{"formula": "Bi6TeO12", "sg": "R-3", "case": "(11-20) surface, ending in Bi over O and O, from the bulk band edges", "xc": "r2SCAN meta-GGA", "ionization potential (IP) [eV]": 5.16}
{"formula": "MnTi4(PO4)6", "sg": "R-3", "case": "(01-12) surface, ending in P over 2 O, from the bulk band edges", "xc": "r²SCAN+U", "ionization potential (IP) [eV]": 9.53}